Calculated properties

- orthorhombic LaAl (Cmcm): PBE ΔE_f -0.41 eV per atom
- cubic LiBH3 (Pa-3): r2SCAN net spin moment 0.00 μ_B/atom
- CdInGaS4 (R3m): DD-r²SCANH with spin-orbit coupling calculated electronic band gap 1.91 eV; vs measured: CdInGaS4 (phase not stated): band gap 2.58 eV (single crystal, 20 K, indirect, optical absorption edge)
- orthorhombic BaB2C4 (Ama2): r2SCAN volume 13.3 Å^3/atom
- tetragonal Cs3H(SH)2 (P4/mmm): r²SCAN+rVV10 volume 26.4 Å^3/atom
- tetragonal TbPd2PtSi (P4mm): PBEsol, quasi-harmonic to first order linear thermal expansivity α averaged from 300 K to 1000 K using the PBEsol functional 11.2 ppm/°C, PBEsol coefficient of linear thermal expansion (CLTE) at room temperature, averaged over the three axes 10.7 ppm/°C, PBEsol Grüneisen parameter γ at room temperature 2.11, thermal pressure coefficient αK_T at room temperature (PBEsol) 4.77 MPa/K
- monoclinic rubidium dihydrogen phosphate (P21/m): r²SCAN+rVV10 net spin moment 0.00 μ_B/atom
- rhombohedral Rb2Ge2O5 (R-3c): HSE06 calculated smallest direct band-gap energy E_g,dir 5.04 eV